Simulation summary

Calculations on the polar dissociation of an isolated La(SH)<sub>2</sub> molecule to La(SH)⁺ and SH⁻ by electron impact with PBE0-D3(BJ)//ωB97X-D3(BJ) (remark: not checked against measurements) yield an E<sub>th</sub> (thermochemical, 0 K) of 7.23 eV. With one-shot HSE06 on r²SCAN+rVV10 orbitals and geometries, we obtain for a free-standing (-111) slab of monoclinic (P21/c) ZrO<sub>2</sub> with 6 cation layers (bare, doped with 1 Si for Zr per 44 Å² cell, dopants in the outermost cation layer) (remark: not checked against measurements) a solution energy with α-cristobalite consumed and monoclinic ZrO<sub>2</sub> released of 0.980 eV per Si. Calculations on gaseous ZnCl2(CO) (name: carbonyldichlorozinc) with ωB97M-V//ωB97X-D3(BJ) (remark: not checked against measurements) yield an IE_v of 11.34 eV, a first adiabatic ionization energy of 10.65 eV, an electron affinity at the fixed neutral geometry of 0.08 eV, an EA_adiab of 1.33 eV and a vertical detachment energy (VDE) of the anion of 2.32 eV. With DLPNO-CCSD(T)/CBS//B3LYP-D4 plus ωB97M-V/SMD solvation with no outer waters and a literature proton hydration energy, we obtain for the aqueous equilibrium [Ag(C3H4N2)(H2O)2]⁺ ⇌ [Ag(C3H4N2)(OH)] + H2O + H⁺ (ligand, in any protonation state: imidazole) (remark: the same calculation in ωB97M-V/SMD missed its lab check; the method's mean absolute error on like measurements is 4.4 log units) a pKa value at 25 °C of 8.5. Calculations on the etch step *WF2 + *F → WF3(g) (the W is an adatom, and takes F from the terrace) on W(110) whose terrace holds 3.5 F atoms per nm² (1.13 nm² cell) with r²SCAN+rVV10 (remark: not checked against measurements; the open-shell product is less sure) yield an energy change of reaction through to fully separated products of 5.74 eV, a product desorption energy of 4.72 eV and an E<sub>des</sub> of the product from its lowest-energy adsorbed state found of 5.60 eV. With HSE06 on r²SCAN geometries, we obtain for nitrogen-doped diamond (Fd-3m, 0.781% of C sites substituted, 1.4×10²¹ cm⁻³) (periodic array of neutral dopants, at the undoped r2SCAN lattice, site symmetry 3m, no spin-orbit coupling) (remark: not checked against measurements) a dopant-induced VB edge shift (host-core reference) of -0.010 eV, a retained spectral weight at the valence band maximum (VBM) of 97 %, an atom-projected weight of N at the valence band edge E<sub>V</sub> of 2.0 %, a valence-band-edge spin splitting ΔE<sub>v</sub> (minority − majority) of 0.028 eV, a host-core-aligned shift of the conduction band minimum (CBM) with doping of -0.066 eV and a spectral weight retained by the conduction band edge of 77 %. Calculations on the reaction FeI<sub>2</sub>(CO)<sub>2</sub>(g) + e⁻ → FeI<sub>2</sub>(CO)(g) + CO⁺(g) + 2e⁻ with PBE0-D3(BJ)//ωB97X-D3(BJ) (remark: not checked against measurements; a ground state's spin is unsure) yield an E<sub>th</sub> (thermochemical, 0 K) of 14.67 eV. With rev-vdW-DF2//r²SCAN+rVV10, we obtain for the reaction HfCl4 → HfCl3* + Cl* (dissociative adsorption) on unpassivated TiN(100) surface (1.16 nm² cell) (remark: r2SCAN+rVV10 missed its lab check on barriers; its electronic state is in doubt) a transition-state energy relative to the adsorbed state of 1.52 eV, a transition state energy with respect to the isolated reactants of -1.68 eV and a reverse reaction barrier of 0.09 eV. Calculations on Sc(CH<sub>3</sub>)Br<sub>2</sub>* + H* -> ScBr<sub>2</sub>* + CH<sub>4</sub>* on Al/Sc-terminated Al<sub>3</sub>Sc (111) with harmonic transition-state theory on RPBE//rev-vdW-DF2 (remark: the saddle is only one stage's, and another may be higher; DFT didn't follow the whole path) yield a common logarithm of the rate constant of the forward reaction in s⁻¹ per site, at 200 °C and unit coverages of 5.5, a common logarithm of the rate constant of the forward reaction in s⁻¹ per site, at 300 °C and unit coverages of 6.9, a common logarithm of the rate constant of the forward reaction in s⁻¹ per site, at 400 °C and unit coverages of 7.8 and a common logarithm of the rate constant of the back reaction in s⁻¹ per site, at 300 °C and unit coverages of 4.1. With HSE06, we obtain for O_i defect in amorphous In-Zn oxide, cation ratio In:Zn = 5:1 (at a site where it rests at charge 0 as a peroxide ion, with O bonded to Zn at 1.95 Å, In at 2.36 Å, and O bonded to Zn at 2.12 Å, In at 2.15 Å) (remark: a learned potential made the glass; not checked against measurements, and a related check on crystals missed; a single hole may be bound too weakly; one site in one model) a (1-/0) acceptor level below the conduction band of -0.41 eV, a (2-/1-) double acceptor level below the conduction band of 1.01 eV, a (1-/0) acceptor level above the valence band of 2.32 eV and a (2-/1-) double acceptor level above the valence band of 0.90 eV. With r²SCAN-D4/SMD//B3LYP-D4, we obtain for the scission of the Si-N bond of Si(NHSiH<sub>3</sub>)<sub>2</sub>(OH)-NHSiH<sub>3</sub> (a Si3N4 model cluster) by OH⁻ in aqueous solution (3 further explicit waters, etchant at 1 mol/L, an alternative to the lowest path found, associative path) (remark: this method missed its lab check; ωB97M-V's Si-N barriers are far below those from measured etch rates) a Gibbs free energy barrier at 25 °C (largest rise from the reactants or any preceding minimum) of 56.0 kJ/mol. With r2SCAN, we obtain for a Ga atom (bonded to 4 O; 3.86 Å from the defect) at interstitial H (charge +1; as a hydroxyl; nearest metals Ga at 2.4 Å, In at 2.5 Å, Ga at 2.7 Å, Ga at 2.8 Å and In at 3.2 Å) in amorphous In-Ga-Zn oxide (In:Ga:Zn = 2:2:1) (remark: not checked against measurements; a learned potential made the glass; without the cell's charged background, about 0.2 eV higher per unit of positive charge; with the core hole its sign may differ) a Ga 1s binding energy shift in the initial-state approximation, relative to the Ga mean in the pristine film of -0.27 eV and an initial-state Ga 1s core-level binding energy shift relative to the same atom in the defect-free structure of -0.07 eV. Calculations on an O atom (in C2H3O; bonded to C, and to Si of the surface) of reacted acetic acid (split into C2H3O (on Co and Si) and OH (on Si)) on Si-terminated bare CoSi<sub>2</sub>(111) surface (outermost trilayer Si-Co-Si) (coverage 0.91 per nm²) with RPBE ΔSCF on r²SCAN+rVV10 geometries (remark: not checked against measurements; other products may be lower) yield an O 1s binding energy shift relative to O bonded to C in gas-phase AcOH (work function of the adsorbate-free surface added) of -1.33 eV. Calculations on CH<sub>3</sub>N(CH)CH<sub>2</sub>* → CH<sub>3</sub>N(C)CH<sub>2</sub>* + H* on Ir(111) with RPBE//rev-vdW-DF2 yield an energy barrier for the surface reaction from the adsorbed initial state of 0.76 eV. With LAK on r²SCAN geometries, we obtain for an In atom (bonded to 5 O at 2.07 to 2.32 Å) (the higher in coupling of 2 such) in non-crystalline In–Ga–Zn oxide with [In]:[Ga]:[Zn] = 2:1:1 (defect-free, quenched sample 7) (remark: such values missed their lab check, which had only other elements; a learned potential made the glass; the sign means little, as η is near 1) a nuclear quadrupole interaction constant C_Q(¹¹⁵In) of 85 MHz. Calculations on bis(tert-butylimido)bis(dimethylamido)molybdenum adsorbed on a full inhibitor layer of 3-hexyne (bound by hexyne → C6H9* + ½ H2; 3.3 per nm²) on bare Mo(110) (1.54 nm² cell) with rev-vdW-DF2//r²SCAN+rVV10 (remark: not checked against measurements; its electronic state is in doubt) yield a molecular ΔE<sub>ads</sub> (negative for binding) of -0.65 eV. With ωB97M-V with measured sublimation enthalpies and rev-vdW-DF2's formation energy of the solid, we obtain for the reaction Ti(CH3)Cl3(g) + 21/4 SiH3Cl(g) → TiSi2(s) + SiCl3CH3(g) + 3/4 SiHCl3(g) + 3/2 SiCl2(g) + 15/2 H2(g) (remark: this method missed its lab check) a Δ<sub>r</sub>H(298 K) of -0.45 eV. Calculations on the (Sn<sub>Ga</sub> + H<sub>i</sub>) complex in GaN (charge 0, Cs symmetry) with RPBE at r²SCAN's lattice yield a d(H–Sn) at the defect (72-atom host supercell, 1 k-point) of 1.836 angstrom. Experimentally, ZrN (Fm-3m) has a formation enthalpy of -87 kcal/mol (298 K). Calculations on ZrN (Fm-3m) with r²SCAN+rVV10 on rescaled r²SCAN geometries yield an E<sub>form</sub> of -2.03 eV atom⁻¹. Calculations on an isolated pair of neutral As and Sn atoms (lowest electronic state found, relative to the separate atoms) with scalar-relativistic PBE0 (remark: not checked against measurements) yield an interaction potential at an internuclear distance of 0.7 Å of 799.5 eV, an interaction potential at an internuclear distance of 0.8 Å of 489.7 eV, an interaction potential at an internuclear distance of 0.9 Å of 298.5 eV, an interaction potential at an internuclear distance of 1 Å of 183.5 eV, an interaction potential at an internuclear distance of 1.1 Å of 115.1 eV and an interaction potential at an internuclear distance of 1.2 Å of 73.45 eV. Calculations on Ga/Lu co-substituted wurtzite AlN with cation-site fractions of 12.5% Ga and 12.5% Lu (stress-free, one quasi-random Al36Ga6Lu6N48 cell, single domain) with HSE06 (remark: the same calculation in r2SCAN+rVV10 missed its lab check) yield a d33 of 7.8 pm/V, a d31 of -3.2 pm/V, a d15 of -3.2 pm/V and an effective d33,f of a film clamped by its substrate, along c of 5.28 pm/V. Calculations on a Cl atom (in Cl3Ti; bonded to Ti; Cl-Ti 2.17 Å) of reacted TiCl4 (split into Cl3Ti (on Al and O) and Cl (on Al)) on bare amorphous Al2O3 (coverage 0.90 per nm²) with r²SCAN+rVV10 (remark: one small patch, and a learned potential made the glass; other products may be lower) yield a height h above the top non-H atom of the adsorbate-free slab of 2.7 angstrom. Calculations on gaseous AgS (name: silver monosulfide) with binary-encounter-Bethe (BEB) theory on Hartree-Fock orbitals with an ωB97M-V threshold (remark: not checked against measurements; Hartree-Fock's electronic state may differ from DFT's) yield an electron-impact total ionization cross section (TICS) at 70 eV of 9.20 Å², an electron-impact total ionization cross section (TICS) at 100 eV of 8.81 Å², an electron-impact total ionization cross section (TICS) at 200 eV of 7.00 Å², an electron-impact total ionization cross section (TICS) at 500 eV of 4.19 Å² and an electron-impact total ionization cross section (TICS) at 1000 eV of 2.57 Å². Calculations on gaseous IrH(CH3)Cp(CO) with ωB97X-D3(BJ) yield a permanent electric dipole moment (μ) of 3.06 D. Calculations on the band of the antisymmetric C-H stretch of CH2 bonded to two C (mixed with the antisymmetric C-H stretch of CH2 bonded to C and Si; one mode per cell) at the reacting site after the step O-H* + Si(nPr)Cl3 → O-Si(nPr)Cl2* + HCl on (101) surface of α-cristobalite SiO<sub>2</sub> with 4.9 Q³ silanols/nm² (1.6 nm² cell) with rev-vdW-DF2 (remark: not checked against measurements; the product may have lower forms) yield a per-cell infrared absorption intensity for light polarized normal to the surface of 0.9 km/mol. Calculations on the MoO(NH)Cl<sub>2</sub>(ad) → MoO(HCl)NCl(ad) step on the Mo/N termination of β-Mo<sub>2</sub>N(001) with RPBE//rev-vdW-DF2 (remark: this method puts whole depositions too far uphill; a bond is so stretched that an adsorbate may be little more than its pieces) yield a surface reaction energy ΔE, each adsorbate in its own cell of 2.05 eV. Calculations on B-doped wurtzite GaN with B on 25% of cation sites (stress-free, one quasi-random Ga36B12N48 cell) with HSE06 (remark: not checked against measurements) yield an open-circuit longitudinal sound velocity along the c axis of 8.54 km/s. With HSE06 on r²SCAN geometries, we obtain for a Zn atom (bonded to 4 O; 3.67 Å from the defect) at interstitial H (charge -1; as H on metal; nearest metals Ga at 1.7 Å, Zn at 1.7 Å, Ga at 3.0 Å, In at 3.3 Å and Ga at 3.4 Å) in amorphous InGaZnO<sub>4</sub> (remark: such values missed their lab check; a learned potential made the glass; the structure isn't a minimum in HSE06; usually not the lowest form at this charge) a ⁶⁷Zn C_Q of 31.5 MHz. Calculations on the band of the antisymmetric deformation of SiH3 bonded to Ge (2 modes per cell) at the reacting site after the step SiH3Cl(g) → SiH3* + Cl* (at the two atoms of one dimer (bare Ge and bare Ge)) on otherwise H-covered Si(001)-2×1 (2.4 nm² cell) with r²SCAN+rVV10 (remark: the product may have lower forms) yield a mean harmonic wavenumber weighted by IR intensity of 938 cm-1 and a harmonic freq. (deuterated, H → D) of 673 cm-1. Calculations on Ag<sub>In</sub> in InP (charge -2, no free-carrier scattering, 1e20 defects/cm³) with HSE06 (partly with r²SCAN force constants) + T-matrix and Boltzmann transport (remark: the same calculation in r2SCAN missed its lab check on dopants that give free carriers; the defect's scattering is probably a little low; the change in the bonds probably reaches beyond the atoms calculated) yield a lattice thermal conductivity at 300 K with a boundary scattering length of 20 nm of 3.85 W/m·K, a lattice thermal conductivity at 300 K with a boundary scattering length of 100 nm of 8.91 W/m·K and a lattice thermal conductivity at 300 K with a boundary scattering length of 1000 nm of 19.6 W/m·K. With r2SCAN, we obtain for an O atom (bonded to 1 In, 1 Ga and 1 Zn; 3.82 Å from the defect) at interstitial H (charge +1; as a hydroxyl; nearest metals Ga at 2.4 Å, Zn at 2.5 Å, Zn at 2.8 Å, Zn at 2.9 Å and Zn at 2.9 Å) in non-crystalline In–Ga–Zn oxide with [In]:[Ga]:[Zn] = 1:3:2 (remark: such values missed their lab check; a learned potential made the glass) a nuclear quadrupole coupling constant C_Q of ¹⁷O of 5.38 MHz and a quadrupole asymmetry parameter η of 0.24. With optB88-vdW on rev-vdW-DF2 geometries, we obtain for an ordered monolayer of the phosphonic acid C6H7O3P (R-PO(OH)2 → RPO3H* + H*, R = phenyl, H* on a surface anion) on bare monoclinic HfO<sub>2</sub>(-111) substrate (2.29 molecules per nm², 1 per cell) (remark: this kind of calculation missed its lab check; such changes were mostly too negative; protons moved, so the layer isn't quite the equation's product) a coating-induced vacuum level shift without band bending of -1.42 eV.